{"compound": "polar orthorhombic (Pca21) ZrO2 with Sr on 3.12% of the cation sites and compensating vacancies on 1.56% of the O sites", "system": "(001) film at 0% biaxial strain, one quasi-random Zr31SrO63 cell, single domain, axis 1 the long one and 3 along the polarization as counted from fluorite", "method": "r²SCAN", "remark": "not checked against measurements", "elastic constant C44 [GPa]": 82, "elastic constant C55 [GPa]": 76, "elastic constant C66 [GPa]": 108}
{"compound": "Nd-doped polar orthorhombic ZrO2 (Pca2₁) with Nd on 6.25% of cation sites and charge-compensating vacancies on 1.56% of O sites", "system": "(111) thin film under 0% epitaxial strain, equal biaxial, one Zr30Nd2O63 SQS supercell, single-domain, Cartesian 1 along the longest lattice vector of the polar cell, 3 along +P with fluorite as the zero of polarization", "method": "r²SCAN", "remark": "not checked against measurements", "elastic constant C44 [GPa]": 80, "elastic constant C55 [GPa]": 70, "elastic constant C66 [GPa]": 103}
{"compound": "polar orthorhombic Hf0.5Zr0.5O2 (space group 29) with a cation-site Sn fraction of 6.25%", "system": "fully relaxed, one Hf15Zr15Sn2O64 special quasirandom structure (SQS), single-domain, x_1 along the long axis and x_3 along P, with P referenced to fluorite", "method": "HSE", "remark": "not checked against measurements", "elastic constant C44 [GPa]": 93, "elastic constant C55 [GPa]": 75, "elastic constant C66 [GPa]": 123}
{"compound": "polar o-phase Hf0.5Zr0.5O2 (Pca2_1) doped with Al on 6.25% of cation sites, with 1.56% of the O sites vacant for charge compensation and a further 3.12% vacant uncompensated", "system": "fully relaxed, one Hf15Zr15Al2O61 special quasirandom structure (SQS), single-domain, x_1 along the long axis and x_3 along P, with P referenced to fluorite", "method": "r²SCAN", "remark": "not checked against measurements", "elastic constant C44 [GPa]": 70, "elastic constant C55 [GPa]": 50, "elastic constant C66 [GPa]": 101}
{"compound": "ZrO2:(Ga,F) in the polar Pca2₁ phase, 6.25% cation-site Ga and 3.12% anion-site F", "system": "fully relaxed, one Zr30Ga2O62F2 special quasirandom structure (SQS), single-domain, x_1 along the long axis and x_3 along P, with P referenced to fluorite", "method": "r2SCAN+rVV10", "remark": "not checked against measurements", "elastic constant C44 [GPa]": 78, "elastic constant C55 [GPa]": 72, "elastic constant C66 [GPa]": 109}
{"compound": "o-Hf0.5Zr0.5O2 (Pca2₁, polar)", "system": "(111) thin film under -1% epitaxial strain, equal biaxial, one Hf16Zr16O64 SQS supercell, single-domain, Cartesian 1 along the longest lattice vector of the polar cell, 3 along +P with fluorite as the zero of polarization", "method": "r²SCAN", "remark": "not checked against measurements", "elastic constant C44 [GPa]": 94, "elastic constant C55 [GPa]": 95, "elastic constant C66 [GPa]": 135}
{"compound": "Sc-doped polar orthorhombic Hf0.5Zr0.5O2 (Pca2₁) with Sc on 6.25% of cation sites and charge-compensating vacancies on 1.56% of O sites", "system": "(111) thin film under -3% epitaxial strain, equal biaxial, one Hf15Zr15Sc2O63 SQS supercell, single-domain, Cartesian 1 along the longest lattice vector of the polar cell, 3 along +P with fluorite as the zero of polarization", "method": "GGA-PBEsol", "remark": "not checked against measurements", "elastic constant C44 [GPa]": 81, "elastic constant C55 [GPa]": 88, "elastic constant C66 [GPa]": 123}
{"compound": "o-HfO2 (Pca2₁, polar)", "system": "(011) film, +2% biaxial strain, single domain, axis 1 = long axis, axis 3 ∥ P (fluorite reference)", "method": "GGA-PBEsol", "remark": "not checked against measurements", "elastic constant C44 [GPa]": 88, "elastic constant C55 [GPa]": 73, "elastic constant C66 [GPa]": 119}
{"compound": "Sc-doped polar orthorhombic ZrO2 (Pca2₁) with Sc on 6.25% of cation sites and charge-compensating vacancies on 1.56% of O sites", "system": "(111) thin film under +2% epitaxial strain, equal biaxial, one Zr30Sc2O63 SQS supercell, single-domain, Cartesian 1 along the longest lattice vector of the polar cell, 3 along +P with fluorite as the zero of polarization", "method": "LDA", "remark": "not checked against measurements", "elastic constant C44 [GPa]": 71, "elastic constant C55 [GPa]": 64, "elastic constant C66 [GPa]": 98}
{"compound": "Gd-doped polar orthorhombic ZrO2 (Pca2₁) with Gd on 6.25% of cation sites and charge-compensating vacancies on 1.56% of O sites", "system": "(001) thin film under +1% epitaxial strain, equal biaxial, one Zr30Gd2O63 SQS supercell, single-domain, Cartesian 1 along the longest lattice vector of the polar cell, 3 along +P with fluorite as the zero of polarization", "method": "LDA", "remark": "not checked against measurements", "elastic constant C44 [GPa]": 74, "elastic constant C55 [GPa]": 75, "elastic constant C66 [GPa]": 106}
{"compound": "Y-doped polar orthorhombic Hf0.5Zr0.5O2 (Pca2₁) with Y on 6.25% of cation sites and charge-compensating vacancies on 1.56% of O sites", "system": "(111) thin film under 0% epitaxial strain, equal biaxial, one Hf15Zr15Y2O63 SQS supercell, single-domain, Cartesian 1 along the longest lattice vector of the polar cell, 3 along +P with fluorite as the zero of polarization", "method": "GGA-PBEsol", "remark": "not checked against measurements", "elastic constant C44 [GPa]": 80, "elastic constant C55 [GPa]": 77, "elastic constant C66 [GPa]": 112}
{"compound": "polar orthorhombic (Pca21) ZrO2 with Sr on 6.25% of the cation sites and compensating vacancies on 3.12% of the O sites, with the dopants filling adjacent cation planes in turn, normal to the polar phase's c axis", "system": "stress-free, Zr30Sr2O62 cell, single domain, axis 1 the long one and 3 along the polarization as counted from fluorite", "method": "HSE", "remark": "not checked against measurements", "elastic constant C44 [GPa]": 74, "elastic constant C55 [GPa]": 62, "elastic constant C66 [GPa]": 92}
{"compound": "polar orthorhombic ZrO2 (space group 29) with a cation-site C fraction of 6.25%", "system": "fully relaxed, one Zr30C2O64 special quasirandom structure (SQS), single-domain, x_1 along the long axis and x_3 along P, with P referenced to fluorite", "method": "GGA-PBEsol", "remark": "not checked against measurements", "elastic constant C44 [GPa]": 69, "elastic constant C55 [GPa]": 69, "elastic constant C66 [GPa]": 97}
{"compound": "polar orthorhombic ZrO2 (space group 29) with a cation-site Ge fraction of 6.25%", "system": "(001) thin film under -2% epitaxial strain, equal biaxial, one Zr30Ge2O64 SQS supercell, single-domain, Cartesian 1 along the longest lattice vector of the polar cell, 3 along +P with fluorite as the zero of polarization", "method": "GGA-PBEsol", "remark": "not checked against measurements", "elastic constant C44 [GPa]": 80, "elastic constant C55 [GPa]": 81, "elastic constant C66 [GPa]": 125}
{"compound": "polar orthorhombic (Pca21) ZrO2 with Ba on 3.12% of the cation sites and compensating vacancies on 1.56% of the O sites", "system": "(001) film at +2% biaxial strain, one quasi-random Zr31BaO63 cell, single domain, axis 1 the long one and 3 along the polarization as counted from fluorite", "method": "r2SCAN+rVV10", "remark": "not checked against measurements", "elastic constant C44 [GPa]": 78, "elastic constant C55 [GPa]": 63, "elastic constant C66 [GPa]": 90}
{"compound": "Al–Y co-doped polar o-phase Hf0.5Zr0.5O2 (Pca2_1) with Al on 3.12% and Y on 3.12% of cation sites, compensated by vacancies on 1.56% of O sites", "system": "fully relaxed, one Hf15Zr15AlYO63 special quasirandom structure (SQS), single-domain, x_1 along the long axis and x_3 along P, with P referenced to fluorite", "method": "LDA", "remark": "not checked against measurements", "elastic constant C44 [GPa]": 82, "elastic constant C55 [GPa]": 83, "elastic constant C66 [GPa]": 120}
{"compound": "polar orthorhombic Hf0.5Zr0.5O2 (space group 29) with a cation-site Ti fraction of 6.25%", "system": "(111) thin film under +2% epitaxial strain, equal biaxial, one Hf15Zr15Ti2O64 SQS supercell, single-domain, Cartesian 1 along the longest lattice vector of the polar cell, 3 along +P with fluorite as the zero of polarization", "method": "r2SCAN+rVV10", "remark": "not checked against measurements", "elastic constant C44 [GPa]": 82, "elastic constant C55 [GPa]": 57, "elastic constant C66 [GPa]": 106}
{"compound": "polar orthorhombic (Pca21) Hf0.5Zr0.5O2 with Ge on 6.25% of the cation sites", "system": "(111) film at 0% biaxial strain, one quasi-random Hf15Zr15Ge2O64 cell, single domain, axis 1 the long one and 3 along the polarization as counted from fluorite", "method": "LDA", "remark": "not checked against measurements", "elastic constant C44 [GPa]": 86, "elastic constant C55 [GPa]": 81, "elastic constant C66 [GPa]": 121}
{"compound": "polar orthorhombic HfO2 (space group 29) with a cation-site Ti fraction of 6.25%", "system": "fully relaxed, one Hf30Ti2O64 special quasirandom structure (SQS), single-domain, x_1 along the long axis and x_3 along P, with P referenced to fluorite", "method": "GGA-PBEsol", "remark": "not checked against measurements", "elastic constant C44 [GPa]": 88, "elastic constant C55 [GPa]": 86, "elastic constant C66 [GPa]": 130}
{"compound": "polar orthorhombic ZrO2 (space group 29) with a cation-site Ce fraction of 12.5%", "system": "(001) thin film under -2% epitaxial strain, equal biaxial, one Zr28Ce4O64 SQS supercell, single-domain, Cartesian 1 along the longest lattice vector of the polar cell, 3 along +P with fluorite as the zero of polarization", "method": "LDA", "remark": "not checked against measurements", "elastic constant C44 [GPa]": 81, "elastic constant C55 [GPa]": 87, "elastic constant C66 [GPa]": 128}
{"compound": "La–Ge co-doped polar o-phase Hf0.5Zr0.5O2 (Pca2_1) with La on 12.5% and Ge on 6.25% of cation sites, compensated by vacancies on 3.12% of O sites", "system": "fully relaxed, one Hf13Zr13La4Ge2O62 special quasirandom structure (SQS), single-domain, x_1 along the long axis and x_3 along P, with P referenced to fluorite", "method": "r2SCAN+rVV10", "remark": "not checked against measurements", "elastic constant C44 [GPa]": 56, "elastic constant C55 [GPa]": 50, "elastic constant C66 [GPa]": 83}
{"compound": "Ca-doped polar orthorhombic Hf0.5Zr0.5O2 (Pca2₁) with Ca on 3.12% of cation sites and charge-compensating vacancies on 1.56% of O sites", "system": "(111) thin film under +2% epitaxial strain, equal biaxial, one Zr16Hf15CaO63 SQS supercell, single-domain, Cartesian 1 along the longest lattice vector of the polar cell, 3 along +P with fluorite as the zero of polarization", "method": "LDA", "remark": "not checked against measurements", "elastic constant C44 [GPa]": 75, "elastic constant C55 [GPa]": 70, "elastic constant C66 [GPa]": 103}
{"compound": "polar orthorhombic (Pca21) ZrO2 with Zn on 3.12% of the cation sites and Mo on 3.12% of the cation sites", "system": "stress-free, one quasi-random Zr30ZnMoO64 cell, single domain, axis 1 the long one and 3 along the polarization as counted from fluorite", "method": "HSE", "remark": "not checked against measurements", "elastic constant C44 [GPa]": 79, "elastic constant C55 [GPa]": 60, "elastic constant C66 [GPa]": 96}
{"compound": "HfO2:(Ta,N) in the polar Pca2₁ phase, 3.12% cation-site Ta and 1.56% anion-site N", "system": "fully relaxed, one Hf31TaO63N special quasirandom structure (SQS), single-domain, x_1 along the long axis and x_3 along P, with P referenced to fluorite", "method": "GGA-PBEsol", "remark": "not checked against measurements", "elastic constant C44 [GPa]": 91, "elastic constant C55 [GPa]": 93, "elastic constant C66 [GPa]": 134}
{"compound": "polar orthorhombic (Pca21) ZrO2 with Ca on 3.12% of the cation sites and compensating vacancies on 1.56% of the O sites", "system": "(111) film at 0% biaxial strain, one quasi-random Zr31CaO63 cell, single domain, axis 1 the long one and 3 along the polarization as counted from fluorite", "method": "r2SCAN+rVV10", "remark": "not checked against measurements", "elastic constant C44 [GPa]": 83, "elastic constant C55 [GPa]": 81, "elastic constant C66 [GPa]": 114}
{"compound": "polar o-HfO2 co-doped on the cation sublattice with La (6.25%) and Ta (6.25%)", "system": "(001) thin film under +2% epitaxial strain, equal biaxial, one Hf28La2Ta2O64 SQS supercell, single-domain, Cartesian 1 along the longest lattice vector of the polar cell, 3 along +P with fluorite as the zero of polarization", "method": "GGA-PBEsol", "remark": "not checked against measurements", "elastic constant C44 [GPa]": 80, "elastic constant C55 [GPa]": 60, "elastic constant C66 [GPa]": 96}
{"compound": "Cd-doped polar orthorhombic Hf0.5Zr0.5O2 (Pca2₁) with Cd on 3.12% of cation sites and charge-compensating vacancies on 1.56% of O sites", "system": "fully relaxed, one Zr16Hf15CdO63 special quasirandom structure (SQS), single-domain, x_1 along the long axis and x_3 along P, with P referenced to fluorite", "method": "LDA", "remark": "not checked against measurements", "elastic constant C44 [GPa]": 84, "elastic constant C55 [GPa]": 89, "elastic constant C66 [GPa]": 124}
{"compound": "ZrO2:(Ga,F) in the polar Pca2₁ phase, 3.12% cation-site Ga and 1.56% anion-site F", "system": "fully relaxed, one Zr31GaO63F special quasirandom structure (SQS), single-domain, x_1 along the long axis and x_3 along P, with P referenced to fluorite", "method": "GGA-PBEsol", "remark": "not checked against measurements", "elastic constant C44 [GPa]": 76, "elastic constant C55 [GPa]": 77, "elastic constant C66 [GPa]": 114}
{"compound": "polar orthorhombic (Pca21) Hf0.5Zr0.5O2 with S on 3.12% of the anion sites", "system": "fully relaxed, one Hf16Zr16O62S2 special quasirandom structure (SQS), single-domain, x_1 along the long axis and x_3 along P, with P referenced to fluorite", "method": "HSE", "remark": "not checked against measurements", "elastic constant C44 [GPa]": 82, "elastic constant C55 [GPa]": 88, "elastic constant C66 [GPa]": 126}
{"compound": "Ba-doped polar orthorhombic HfO2 (Pca2₁) with Ba on 3.12% of cation sites and charge-compensating vacancies on 1.56% of O sites", "system": "(111) thin film under -1% epitaxial strain, equal biaxial, one Hf31BaO63 SQS supercell, single-domain, Cartesian 1 along the longest lattice vector of the polar cell, 3 along +P with fluorite as the zero of polarization", "method": "GGA-PBEsol", "remark": "not checked against measurements", "elastic constant C44 [GPa]": 90, "elastic constant C55 [GPa]": 90, "elastic constant C66 [GPa]": 124}
{"compound": "polar orthorhombic (Pca21) HfO2 with N on 9.38% of the anion sites and compensating vacancies on 4.69% of the O sites", "system": "0 GPa, relaxed Hf32O55N6 supercell, single domain, 1-axis on the long axis, 3-axis on the polarization vector as defined from cubic fluorite", "method": "r²SCAN", "remark": "not checked against measurements", "elastic constant C44 [GPa]": 79, "elastic constant C55 [GPa]": 71, "elastic constant C66 [GPa]": 103}
{"compound": "polar o-HfO2 co-doped on the cation sublattice with In (3.12%) and Nb (3.12%)", "system": "fully relaxed, one Hf30InNbO64 special quasirandom structure (SQS), single-domain, x_1 along the long axis and x_3 along P, with P referenced to fluorite", "method": "r2SCAN+rVV10", "remark": "not checked against measurements", "elastic constant C44 [GPa]": 97, "elastic constant C55 [GPa]": 97, "elastic constant C66 [GPa]": 139}